With r²SCAN, we obtain for an O vacancy near the interface of a SiO2 layer on the polar faces of Al0.25Ga0.75N (4.4 Å into the a-SiO2 layer from interface 1 with the (0001) metal face of Al0.25Ga0.75N, bonded to 2 Si) (remark: one site in one model; shallow levels aren't counted; includes a wider rearrangement of the stack) a stable charge with the Fermi level at the VBM of Al0.25Ga0.75N of 2 e and a stable charge with the Fermi level at the CBM of Al0.25Ga0.75N of 0.00 e. With HSE06, we obtain for N_O–Al_Si in zircon-type ZrSiO4 (charge +3, spin 1/2, about C1 symmetry, nucleus: Si with 4 O at 1.62 to 1.64 Å, 3.04 Å from the atom with the most spin) (remark: the isotropic part lacks core polarization) an isotropic ²⁹Si hyperfine coupling a of 0.01 MHz and an axial ²⁹Si hyperfine coupling b (A∥ = a + 2b) of -0.47 MHz. Calculations on diffusion of the interstitial N in bulk C54 TiSi2 with rev-vdW-DF2 (remark: the same calculation in r2SCAN missed its lab check) yield a migration barrier of 0.86 eV. With r²SCAN, we obtain for an O atom (bonded to 3 In; 3.38 Å from the defect) at an O vacancy with one H 3.8 Å away (charge -1; as H on metal; the missing O was bonded to 1 Ga and 2 Zn; the metals nearest to the vacant site are In at 1.6 Å, In at 1.8 Å, Zn at 1.9 Å, Zn at 3.5 Å and In at 3.6 Å) in amorphous In-Ga-Zn oxide (In:Ga:Zn = 5:1:3) (remark: not checked against measurements; a learned potential made the glass; it may ionize in a larger cell; metals trap two of the electrons, and in HSE06 such forms are almost never as stable as charge +1; without the cell's charged background, about 0.2 eV higher per unit of positive charge; with the core hole its sign may differ) an initial-state O 1s binding-energy shift (relative to its element's mean in the defect-free film) of -0.49 eV and an initial-state O 1s binding-energy shift (relative to the same atom without the defect) of -0.07 eV. Calculations on the gas-phase abstraction Sn(CH3)4 + CF3 → Sn(CH2)(CH3)3 + CHF3 with PW6B95-D3(BJ)//ωB97X-D3(BJ) yield a reaction enthalpy at 298 K of -8.3 kJ/mol. With HSE06, we obtain for Y_Al–Si_Al in α-Al2O3 (charge 0, spin 1/2, about C3 symmetry, nucleus: Si with 3 O at 1.71 Å, part of the defect and with the most spin) (remark: this charge is never the stable one) a net spin on the atom (in its Voronoi cell) of 0.480 electrons, a net s spin on the atom (in its PAW sphere) of 0.194 electrons, a net p spin on the atom (in its PAW sphere) of 0.142 electrons and a net d spin on the atom (in its PAW sphere) of 0.012 electrons. With rev-vdW-DF2, we obtain for CHNH(ads) → CH(ads) + NH(ads) on Al/Cu-terminated θ CuAl2(101) (remark: this method missed its lab check) an activation barrier from the adsorbed reactant of 1.31 eV. Calculations on 6-layer WSe2 film, AbA–CaC–BcB–CaC–AbA–BcB stacked from the bottom (anion positions in capital letters, lowest atomic plane first) with r2SCAN+rVV10 yield a spacing between the facing atomic planes of layers 1 and 2 (from the bottom) of 3.271 Å, a spacing between the facing atomic planes of layers 2 and 3 (from the bottom) of 3.263 Å, a spacing between the facing atomic planes of layers 3 and 4 (from the bottom) of 3.263 Å, a spacing between the facing atomic planes of layers 4 and 5 (from the bottom) of 3.264 Å and a spacing between the facing atomic planes of layers 5 and 6 (from the bottom) of 3.273 Å. Calculations on an O atom (bonded to 3 In and 1 Zn; 3.42 Å from the defect) at an O vacancy with one H 2.6 Å away (charge -1; as H on metal; the missing O was bonded to 3 In and 1 Zn; the metals nearest to the vacant site are Ga at 1.7 Å, In at 1.7 Å, In at 2.5 Å, In at 2.9 Å and Zn at 3.2 Å) in amorphous In-Ga-Zn oxide (In:Ga:Zn = 4:1:1) with HSE06 on r2SCAN geometries (remark: such values missed their lab check; a learned potential made the glass; metals trap two of the electrons, and in HSE06 such forms are almost never as stable as charge +1) yield a quadrupole coupling C_Q of ¹⁷O of 2.22 MHz. With r2SCAN+rVV10, we obtain for a C atom (in C4H12N2Si; bonded to 3 H and N; one of 4 alike) of the adsorbed product of the step N-SiH(NMe2)2* + H → N-Si(NMe2)2* + H2 (earlier: SiH(NMe2)3 binds at N-H and loses NMe2 as HNMe2) on β-Si3N4(0001) with 6.0 NH2 and 6.0 NH per nm² (coverage 0.67 per nm²) (remark: the product may have lower forms) a shortest bond length C-H of 1.09 Å, a longest bond length C-H of 1.10 Å, a bond length C-N of 1.45 Å and a height above the adsorbate-free surface's top heavy atom of 2.5 Å. With r²SCAN, we obtain for an H atom (neighbours Ga at 1.56 Å (which has 3 O); nearest O at 2.73 and 2.87 Å) at an O vacancy holding one H (charge 0; as H on metal; the missing O was bonded to 1 In and 2 Ga; nearest metals Ga at 1.8 Å, Ga at 2.3 Å, Ga at 3.1 Å, In at 3.4 Å and Ga at 3.5 Å) in amorphous In-Ga-Zn oxide (In:Ga:Zn = 1:2:1) (remark: a learned potential made the glass; this form is never the stable one in HSE06) a net s spin on the atom (in its PAW sphere) of 0.003 electrons. Calculations on Mo_In–Ga_In in bixbyite In2O3 (Ia-3) (charge +2, spin 1/2, on the In site with 6 O at a mean 2.19 Å and the In site with 6 O at a mean 2.19 Å, about C1 symmetry, nucleus: In with 6 O at 2.14 to 2.34 Å, 3.39 Å from the atom with the most spin) with HSE06 (remark: the isotropic part lacks core polarization) yield an isotropic ¹¹⁵In hyperfine coupling a of 59.9 MHz and an axial ¹¹⁵In hyperfine coupling b (A∥ = a + 2b) of 0.99 MHz.